tetragonal LiN4PSiZn in #82 by HSE06 hybrid DFT → calculated least direct gap 5.37 eV